In3KP2Te2 (#115)
functional: HSE
computed min. direct gap: 1.278 eV

cadmium lead tin sulfide (CdPb2SnS4) (#12)
functional: LC-ωPBE
remark: doubtful: the step to a band edge, which was taken from another method's bands, may not hold here
computed min. direct gap: 4.619 eV

K2Li2RhO4 (C2/m)
functional: SevenNet-l3i5 (machine-learned potential)
volume per atom: 12.5 Å³/atom

Br3GeH4N (#146), lattice fixed to that of H4GeNCl3
functional: OFR2
strong-absorption edge at α = 10 × 10⁴ cm⁻¹: 2.270 eV
optical reflectivity at a wavelength of 589 nm: 20.98 %
real refractive index (589 nm): 2.681
extinction coefficient k at 589 nm: 0.148
real refractive index (193 nm): 1.765
extinction coefficient k at 193 nm: 0.946

Nb2Cr3Mo4 (P-3m1)
functional: AM05
computed VBM–CBM gap: 0.00 eV

Cu-Co-Ga compound Cu5Co6Ga (#65)
functional: MACE-MPA-0 (machine-learned potential)
volume per atom: 11.6 Å³/atom

clinopyroxene CaFeO6Si2, magnetic moments reversed on every other (001) plane
functional: HSE
computed VBM–CBM gap: 3.80 eV

VCo6Ge6 (P6/mmm)
functional: r²SCAN+rVV10
density of states N(E) averaged over approximately EF ± 0.4 eV: 0.664 states/eV per atom
spin polarization near the Fermi level: -41.96 %
maximum local spin moment: 2.167 μB